First-principles data

Crystal	Case	Method	Remark	a_iso(⁹¹Zr) [MHz]
monoclinic O2Zr	aluminum-tantalum pair (Al_Zr–Ta_Zr), charge +1, spin 1/2, about C1 symmetry, nucleus: Zr with 7 O at 2.04 to 2.31 Å, 2.31 Å from the atom with the most spin	PBEsol on HSE06 geometries	a lower, rearranged state exists; the isotropic part is numerically unsure by about 3 MHz; the isotropic part lacks core polarization	7.64